Simulation summary

Calculations on a sheet of MoSSe in Pnnm (thickness of 3 layers) with HSE06+D3 yield a mean distance to the nearest neighbour of 2.421 Å, a height between the outermost atoms of 16.32 Å and a mean spacing of the layers of 6.457 Å.

Calculations on a MnAlSi(010) slab in Pnma (4.5-Å-thick slab) with DFT (r2SCAN) (remark: doubtful) yield a net moment of 0.91 μB per atom.

With DFT (LDA), we obtain for a neutral Si vacancy (next to 4 Ge, 1 Mo, 1 Si and 4 W) in WMoGeSi3 in P4/mmm (48-atom cell, from the pure elements) (remark: doubtful: it includes the strain energy of another functional's geometry) a defect formation energy of 2.28 eV.

With DFT (r2SCAN), we obtain for Hf₂Fe₂IrRhAl₂ in P4̄m2 a volume of 14.4 Å³ per atom.

Calculations on tantalum diselenide (TaSe₂) in R3̄m with LDA+SOC yield a density of states within about 0.2 eV of the Fermi level of 0.578 states/eV per atom and a mean Fermi velocity of 4.685 10⁵ m/s.

With DFT (r2SCAN), we obtain for a Ta₄Al₅(100) slab in I4/mmm (8.8-Å-thick slab) a mean distance to the nearest neighbour of 2.764 Å, a distance between the film's outermost nuclei of 7.393 Å and a shortest distance between two atoms of 2.725 Å.

As measured, Fe3Ge (ε (hexagonal), P63/mmc) has a saturation moment per atom of 1.65 μB. With MS-B86bl, we obtain for Fe₃Ge in Cmcm a net moment of 1.65 μB per atom.

Calculations on ZrTiSn in I4/mmm with PET-OMat-S (machine-learned potential) yield a volume of 21.1 Å³ per atom.

Calculations on a K₂CaBr₄(100) slab in C2/m (12.2-Å-thick slab) with N12-SX yield an ionization potential of 6.83 eV.

With DFT (r2SCAN), we obtain for a neutral cesium-site vacancy (7-fold site) in Cs₂LiPO₄ in Cmc2₁ (periodic cell with 32 atoms) a net spin moment of the cell of 1 μB and a largest spin moment on one atom of 0.102 μB.

With DFT (LDA), we obtain for CsRbK₂Cl₄ in P2/m a calculated widest gap near the Fermi level of 4.503 eV and a calculated gap between filled and empty levels of 4.503 eV.

Calculations on a neutral silicon-site vacancy in Ni₇Si in Fm3̄m (periodic cell with 32 atoms) with r²SCAN+rVV10 (remark: doubtful) yield a net spin moment of the cell of 16.15 μB.

With DFT-PBEsol, we obtain for the (010) surface of Y6N5F in C2/m (10.3 Å film) a work function of 2.95 eV.

With DFT-PBEsol, we obtain for a (101) film of TaRu₃Ge₂ (roughly 11 angstroms thick, using the ordered phase's crystallographic axes, outermost ruthenium atoms replaced by platinum) a density of states within about 0.2 eV of the Fermi level of 0.494 states/eV per atom.

With WC, we obtain for a Hf₂Zr₃C₅(100) slab in C2/m (4.7-Å-thick slab) a density of states within about 0.2 eV of the Fermi level of 0.820 states/eV per atom.

With PET-OMat-S (machine-learned potential), we obtain for Cs₃KHf₄Te₈ in R3m a shear modulus (Hill average) of 17.09 GPa, a Young's modulus (Hill average) of 43.31 GPa, an elastic constant C11 of 49.84 GPa, an elastic constant C12 of 17.77 GPa, an elastic constant C13 of 21.60 GPa and an elastic constant C33 of 59.38 GPa.